| Formula | Space group | System | Functional | Result |
|---|---|---|---|---|
| CsKMg2H2F4 | I4/mmm, #139 | - | r2SCAN+rVV10 | D_calc 3.61 g cm⁻³; cohesive energy 3.82 eV per atom |
| Pb3SnGe4Te8 | Cm, #8 | - | derived from perturbation theory for the dielectric response (r2SCAN) | refractive index for light polarised along the slowest principal axis 5.82; mean Born dynamical charge on Ge 5.97 e |
| Sc3PtAu2Si2Sb | Imm2, #44 | - | r2SCAN meta-GGA | D_calc 8.26 g cm⁻³; E_hull (compound itself excluded from the hull) 48 meV atom⁻¹; cohesive energy 4.98 eV per atom |
| Au2S | Pn-3m, #224 | temperature: 600, bands: hse06, carriers: holes, doping: 19 | phonons at Γ and the response to a field (r2SCAN+rVV10) | ε_static as supplied to AMSET 7.0; effective PO phonon energy ħω_PO 12 meV |